- Si1 Tc3 in Immm: DFT-r2SCAN ρ_calc 9.90 g cm⁻³, energy above the convex hull of competing phases 32 meV per atom, E_coh 6.15 eV atom⁻¹, total DOS at the Fermi energy 0.63 per eV per atom [measured: Si1 Tc3 (phase not stated): density = 9.822 g/cm³ (X-ray)]
- (111)-oriented O5 S1 Ti1 surface in C2/c: r2SCAN+rVV10 (remark: perhaps lowered by a distortion) surface energy σ 0.83 J m-2
- As2 S1 Te2 in R-3m: r2SCAN+rVV10 ρ_calc 5.66 g cm⁻³, energy above the convex hull of competing phases 31 meV per atom, E_coh 2.88 eV atom⁻¹
- Ge1 Se2 Y3 in Immm: r2SCAN+rVV10 shear modulus μ 53 GPa, E 130 GPa